DFT results

Formula; Space group; Case; Theory; Remark; Result
Zr2TaNbGe2; Immm; -; PET-OMAD-S (machine-learned potential); -; volume 18.2 Å³ per atom
InRh2Mg; Fm-3m; (110) surface plane, 8.9 Å film; PBEsol; doubtful; density of states within about 0.2 eV of the Fermi level 0.562 states/eV per atom
ZnAu8Hf2; Immm; -; HSE06; doubtful: it includes the strain energy of another functional's geometry; formation energy -0.35 eV per atom
PbCs2F6; P-3m1; -; PBEsol; -; bulk modulus 22 GPa
MgSrSe2; R-3m; (11-20) surface plane, 10.3 Å film; TASK; -; calculated band gap 3.60 eV
Al8GaScN10; C2/m; -; DD-RSH-CAM; -; calculated band gap 5.47 eV
Sn4Ir4In2Ca; -; (001)-oriented film, about 14 Å thick (on the ordered crystal's own axes); HSE06; -; density of states within about 0.2 eV of the Fermi level 0.367 states/eV per atom
CuGaBr4; I-4; neutral Ga vacancy, 30-atom cell, from the pure elements; PET-OMat-S (machine-learned potential); -; formation energy 4.10 eV